[HSE06] Rb2AgCrCl6 (Fm-3m), neutral Rb-on-Ag antisite, 40-atom cell, from the pure elements (remark: doubtful: it includes the strain energy of another functional's geometry): defect formation energy = -2.12 eV
[HSE06] triclinic Be₂Sn₂P₃Bi (P1): atomic volume = 22.0 A^3/atom